Computed values

At the PBEsol level, rhombohedral La2Ge2Te in R-3m, #166 shows a net magnetic moment of 0.0 μB per atom.
According to r²SCAN, orthorhombic RbLiHfTe3 in Cmcm, #63 has a net magnetic moment of 0.0 μB per atom.
According to r²SCAN, tetragonal LuIr2BeB in I4mm, #107 has a net magnetic moment of 0.0 μB per atom.
According to r2SCAN+rVV10, La2NCl in R-3m has a net magnetic moment of 0.0 μB per atom.